First-principles data

formula  symmetry  theory  remark  Li₃TaO₄–Li₃NbO₄ mixing energy (C2/m endmembers as reference) [meV/atom]
Li6TaNbO8  P-1  MS-B86bl  doubtful: it includes the strain energy of another functional's geometry  -0.027